First-principles data

## Zn-site Ge with added H close to the a-HfO2/a-InGaZn4O7 interface, 1.7 Å into the a-InGaZn4O7 from interface 1
DFT-HSE06 results
remark: one site in one model; shallow levels aren't counted
stable charge state q for any EF in the a-InGaZn4O7 gap: 3 e